initially clean W(110) with 4.7 F atoms added per nm², recoil ejection of WF2 from the surface, kick along the outward normal to the group WF2 as a whole with ligands that it shared with its neighbours, which has 10 W-W and 3 F-W bonds to the surface and whose W lies 1.52 Å below the highest atom, 0.85 nm² cell at 0 K | r²SCAN | ⟨d(W-W)⟩ to the surface before the kick: 2.92 angstrom | average F-W bond length to the surface before the kick: 2.15 angstrom | mean tungsten-fluorine bond length within the group before the kick: 2.30 angstrom | net Bader (AIM) charge on the group in the pre-recoil state: -1.07 e | q<sub>Bader</sub> of the kicked W (before the kick): 0.32 e | mean Bader charge on the bonded W neighbors before the kick: 0.13 e